compound; case; functional; remark; reaction enthalpy at 298 K [eV]
reaction Mo(C6H6)2(g) + 4 SiH3Cl(g) → MoSi2(s) + C6H6(g) + 2 SiCl2(g) + 3 C2H2(g) + 6 H2(g); -; ωB97M-V with measured sublimation enthalpies and rev-vdW-DF2's formation energy of the solid; this method missed its lab check; 5.39
reaction 1/2 AlH3(N(CH3)3)(g) + 1/2 [Cu(Me-amd)]2(g) → Cu(s) + 1/2 AlH2(Me-amd)(g) + 1/2 HMe-amd(g) + 1/2 N(CH3)3(g); HMe-amd: N,N'-dimethylacetamidine, Me-amd: N,N'-dimethylacetamidinate; CCSD(T) with measured sublimation enthalpies; -; -0.42
the reaction Ru(PhEt)(chd)(g) + 37/3 O3(g) → Ru(s) + 14 CO2(g) + 9 H2O(g); PhEt: ethylbenzene, chd: 1,3-cyclohexadiene; CCSD(T) with measured sublimation enthalpies; -; -100.49
reaction Ir(acac)(CO)2(g) + 3/2 N2H4(g) → Ir(s) + 3 HCN(g) + 4 CO(g) + 5 H2(g); acac: acetylacetonate; CCSD(T) with measured sublimation enthalpies; -; 4.96
net reaction WO2Cl2(gas) + 3 HCOOH(gas) → W(solid) + 3 CO2(gas) + 2 HCl(gas) + 2 H2O(gas); -; CCSD(T) with measured sublimation enthalpies; -; 0.03
reaction TiCl4(g) + 3 SiH3N(CH3)2(g) → TiSi(s) + 3 CH3NCH2(g) + 2 SiCl2(g) + 6 H2(g); -; ωB97M-V with measured sublimation enthalpies and rev-vdW-DF2's formation energy of the solid; this method missed its lab check; 5.93
reaction TiCl4(g) + 8 SiH2I2(g) → TiSi2(s) + 4 SiI4(g) + 2 SiCl2(g) + 8 H2(g); -; ωB97M(2) with measured sublimation enthalpies and rev-vdW-DF2's formation energy of the solid; the same calculation in ωB97M-V missed its lab check; 2.06
reaction Ni(iPr-dad)2(g) + 10/3 (CH3)2NNH2(g) → Ni(s) + 32/3 CH3NCH2(g) + 4/3 CH4(g); iPr-dad: 1,4-diisopropyl-1,4-diazabutadiene; ωB97M-V with measured sublimation enthalpies; this method missed its lab check; 4.80
reaction Pt(MeCp)(CH3)3(g) + 3/8 CH3OH(g) → Pt(s) + cyclo[C(CH2)CHCHCHCH](g) + 3/2 C2H2(g) + 3/8 CO(g) + 17/4 H2(g); -; ωB97M(2) with measured sublimation enthalpies; the same calculation in ωB97M-V missed its lab check; 4.62
reaction Co(acac)2(g) + CH3OH(g) → Co(s) + 4 C2H4(g) + 2 CO2(g) + HCHO(g); acac: acetylacetonate; ωB97M-V with measured sublimation enthalpies; this method missed its lab check; 2.97
the reaction Rh(MeCp)(chd)(g) + 11/2 O3(g) → Rh(s) + C6H6(g) + 6 CO2(g) + 9/2 H2O(g); chd: 1,3-cyclohexadiene; ωB97M-V with measured sublimation enthalpies; this method missed its lab check; -47.06